HSE06 hybrid DFT run on CoCeGe3 [I4mm], (100) facet, 4.3 Å slab finished: density of states within about 0.2 eV of the Fermi level = 0.610 states/eV per atom
r2SCAN meta-GGA run on ZrCo2Zn [Fm-3m], Al substituting for Co, 1 in 16 finished: substitution energy = 0.44 eV
HSE06 hybrid DFT run on Pd3MgP, (010)-oriented film, thickness ≈ 8 Å, indices referred to the ordered cell, Zn substituted for the outermost Mg finished: work function = 4.88 eV
HSE06 hybrid DFT run on Zn5MgSeTe5 [P3m1], Sb at the Mg position, 1 of 4 replaced finished: calculated widest gap near the Fermi level = 0.965 eV, calculated gap between filled and empty levels = 0.049 eV, net spin moment of the cell = 1 μB, largest spin moment on one atom = 0.451 μB
r2SCAN meta-GGA run on Pd2Ga2Al [P-3m1] finished: lattice constant a = 4.233 Å, lattice constant c = 5.161 Å, density = 7.864 g/cm³, mean distance to the nearest neighbour = 2.534 Å, shortest distance between two atoms = 2.526 Å
r2SCAN meta-GGA run on Pd2In3 [P-3m1], V substituting for In (6-fold site), 1 in 18 (remark: doubtful) finished: substitution energy = 1.27 eV
HSE06 hybrid DFT run on WGaInO6 [P-42_1m], Hg at the Ga position, 1 of 4 replaced finished: calculated widest gap near the Fermi level = 2.196 eV, calculated gap between filled and empty levels = 0.000 eV
optPBE-vdW run on FePd4 [I4/m], (110) surface, 12.9 Å film finished: work function = 4.88 eV
DFT (PBEsol) run on MnSb2 [Pa-3], (111) facet, 11.2 Å slab finished: mean distance to the nearest neighbour = 2.693 Å, distance between the film's outermost nuclei = 9.619 Å, shortest distance between two atoms = 2.660 Å
HSE06+D3(BJ) run on ordered InSe0.75S0.25 [P-6m2], Te at the Se position (site 2 of 3), 1 of 18 replaced finished: calculated widest gap near the Fermi level = 1.231 eV, calculated gap between filled and empty levels = 1.231 eV
HSE06@PBE run on SnO2 [Fd-3m], (001) facet, 9.0 Å slab finished: calculated smallest direct gap = 2.665 eV; vs experiment: bulk SnO2 (tetragonal, P42/mnm): band gap = 3.6 eV
DFT (PBEsol) run on Ti4Zr2NbHfAs4 [Amm2] finished: bulk modulus = 157 GPa
PET-OMat-S (machine-learned potential) run on GaPtU [P-62m] finished: energy of formation = -0.63 eV/atom
HSE06 hybrid DFT run on Mg3Rb2GeP4 [C222], neutral H at an interstitial site, 30 atoms/cell finished: calculated widest gap near the Fermi level = 1.486 eV, calculated gap between filled and empty levels = 0.000 eV
DFT-LDA run on Cu2YMg4 [R-3m], neutral antisite Y on the Mg sublattice (4-fold site), 28 atoms/cell finished: density of states within about 0.4 eV of the Fermi level = 0.477 states/eV per atom
r2SCAN+D3(BJ)-ATM+SOC run on Al3CuLa [Fmm2] finished: density of states within about 0.4 eV of the Fermi level = 0.275 states/eV per atom